monoclinic Hf0.5Zr0.5O2, space group P21/c, doped with yttrium (6.25% of cation sites) and containing 1.56% compensating oxygen vacancies (ε_xx = ε_yy = -3% referred to the polar phase's (001) plane, this phase's own lowest-energy orientation, one SQS realization, Hf15Zr15Y2O63) was studied in r²SCAN+rVV10 (remark: not checked against measurements), where its mean static relative permittivity at constant strain equals 17.1, its static ε^S_33 in the film frame, long axis along the normal and twofold axis in the plane equals 15.1, its ⟨ε_∞⟩ equals 4.69, its smallest eigenvalue of the static ε_r tensor at zero strain change equals 14.9, its median principal value of the static relative permittivity tensor, constant strain equals 17.8 and its highest principal static relative permittivity at constant strain equals 18.7.
Within r²SCAN+rVV10 with PBEsol's Born charges and ε∞, rutile TiO2 with 2 Al_Ti and 1 V_O per 8-f.u. cell (lowest-energy configuration found, (110) film coherently strained to IrO2, space group Cm, ideal rutile axes with a ≤ b, single domain at 0 K and constant strain) (remark: this method missed its lab check; the cell is polar, so this may be a frozen ferroelectric's response; undoped rutile TiO2 comes out much too soft) is found to have an average static dielectric constant of 35.7, a static ε_r perpendicular to the film surface of 31.4, a static relative permittivity along the a axis of 34.6, a static relative permittivity along the b axis of 34.6 and a c-axis static dielectric constant of 37.9.
Mg-doped polar orthorhombic ZrO2 (Pca2₁) with Mg on 3.12% of cation sites and charge-compensating vacancies on 1.56% of O sites ((111) film, +1% biaxial strain, one Zr31MgO63 SQS) was studied in PBEsol (remark: not checked against measurements), where its mean static relative permittivity at constant strain equals 27.5, its clamped out-of-plane dielectric constant of the film (static) equals 27.2, its ⟨ε_∞⟩ equals 5.42, its long-axis (a) static dielectric constant, strain-clamped equals 22.9, its ε_22(0), electronic plus ionic, at fixed strain equals 29.8 and its ε_cc(0) at fixed strain, c being the polar axis equals 29.7.
m-phase ZrO2 (P21/c) with a silicon content of 6.25% of all cations (ε_xx = ε_yy = 0% referred to the polar phase's (001) plane, this phase's own lowest-energy orientation, one SQS realization, Zr30Si2O64) was studied in LDA (remark: not checked against measurements), where its mean static relative permittivity at constant strain equals 18.8, its static ε^S_33 in the film frame, long axis along the normal and twofold axis in the plane equals 16.8, its ⟨ε_∞⟩ equals 5.15, its smallest eigenvalue of the static ε_r tensor at zero strain change equals 16.5, its median principal value of the static relative permittivity tensor, constant strain equals 18.1 and its highest principal static relative permittivity at constant strain equals 21.7.
Within HSE06, tetragonal P42/nmc HfO2 with Sc and Ta substituting 12.5% and 12.5% of the cations, respectively (fully relaxed, single Hf24Sc4Ta4O64 SQS) (remark: the same calculation in r2SCAN+rVV10 missed its lab check; the tetragonal cell is distorted, and is tetragonal only on average) is found to have a mean static relative permittivity at constant strain of 34.4, a smallest eigenvalue of the static ε_r tensor at zero strain change of 17.9, a median principal value of the static relative permittivity tensor, constant strain of 38.6 and a highest principal static relative permittivity at constant strain of 46.9.
Within PBEsol, tetragonal (P42/nmc) HfO2 with Y on 12.5% of the cation sites and compensating vacancies on 3.12% of the O sites, with the dopants clustered on neighbouring sites (unstrained Hf28Y4O62 supercell) (remark: the same calculation in r2SCAN+rVV10 missed its lab check; the tetragonal cell is distorted, and is tetragonal only on average; the cell is held, and may deform if free; linear only in small fields; functionals disagree widely) is found to have a mean static relative permittivity at constant strain of 31.8, a smallest eigenvalue of the static ε_r tensor at zero strain change of 21.1, a median principal value of the static relative permittivity tensor, constant strain of 33.2 and a highest principal static relative permittivity at constant strain of 41.1.
Within PBEsol, rutile TiO2 with 2 Al for Ti and 1 O vacancy in 8 formula units (lowest arrangement found, (001) film at +1% biaxial strain, space group Cm, the ideal rutile cell's axes a ≤ b, single domain at 0 K and fixed strain) (remark: the same calculation in r2SCAN+rVV10 missed its lab check; undoped rutile TiO2 comes out much too soft) is found to have an average static dielectric constant of 46.4, a static ε_r perpendicular to the film surface of 81.8, a static relative permittivity along the a axis of 28.6, a static relative permittivity along the b axis of 28.6 and a c-axis static dielectric constant of 81.9.
monoclinic Hf0.5Zr0.5O2, space group P21/c, doped with barium (3.12% of cation sites) and containing 1.56% compensating oxygen vacancies (ε_xx = ε_yy = +2% referred to the polar phase's (001) plane, this phase's own lowest-energy orientation, one SQS realization, Zr16Hf15BaO63) was studied in r²SCAN (remark: not checked against measurements), where its mean static relative permittivity at constant strain equals 19.3, its out-of-plane static dielectric constant at constant strain, long and twofold axes lying in the film plane equals 21.4, its ⟨ε_∞⟩ equals 4.67, its smallest eigenvalue of the static ε_r tensor at zero strain change equals 16.4, its median principal value of the static relative permittivity tensor, constant strain equals 19.9 and its highest principal static relative permittivity at constant strain equals 21.5.
Within LDA, a superlattice built from repeated rutile TiO2/SiO2 (110) bilayers (3 and 1 cation planes in turn, stress-free, space group Pmmm, the ideal rutile cell's axes a ≤ b, single domain at 0 K and fixed strain) (remark: the same calculation in r2SCAN+rVV10 missed its lab check; functionals give different space groups; undoped rutile TiO2 comes out much too soft) is found to have an average static dielectric constant of 158, a zero-frequency relative permittivity along the layer normal of 42.0, a static relative permittivity along the a axis of 95.1, a static relative permittivity along the b axis of 95.1 and a c-axis static dielectric constant of 283.
Ba-doped polar orthorhombic HfO2 (Pca2₁) with Ba on 3.12% of cation sites and charge-compensating vacancies on 1.56% of O sites ((111) film, +1% biaxial strain, one Hf31BaO63 SQS) was studied in LDA (remark: not checked against measurements), where its mean static relative permittivity at constant strain equals 22.2, its clamped out-of-plane dielectric constant of the film (static) equals 21.5, its ⟨ε_∞⟩ equals 5.13, its long-axis (a) static dielectric constant, strain-clamped equals 20.0, its ε_22(0), electronic plus ionic, at fixed strain equals 23.8 and its ε_cc(0) at fixed strain, c being the polar axis equals 22.6.
Within r²SCAN, Sr-doped polar orthorhombic HfO2 (Pca2₁) with Sr on 3.12% of cation sites and charge-compensating vacancies on 1.56% of O sites ((001) film, -1% biaxial strain, one Hf31SrO63 SQS) (remark: not checked against measurements) is found to have a mean static relative permittivity at constant strain of 20.8, a clamped out-of-plane dielectric constant of the film (static) of 22.0, a ⟨ε_∞⟩ of 4.66, a long-axis (a) static dielectric constant, strain-clamped of 18.7, an ε_22(0), electronic plus ionic, at fixed strain of 21.7 and an ε_cc(0) at fixed strain, c being the polar axis of 22.0.
tetragonal (P42/nmc) Hf0.5Zr0.5O2 with Y on 6.25% of the cation sites, Sc on 6.25% of the cation sites and compensating vacancies on 3.12% of the O sites (stress-free, one quasi-random Hf14Zr14Y2Sc2O62 cell) was studied in LDA (remark: the same calculation in r2SCAN+rVV10 missed its lab check), where its mean static relative permittivity at constant strain equals 31.9, its smallest eigenvalue of the static ε_r tensor at zero strain change equals 22.7, its median principal value of the static relative permittivity tensor, constant strain equals 34.7 and its highest principal static relative permittivity at constant strain equals 38.4.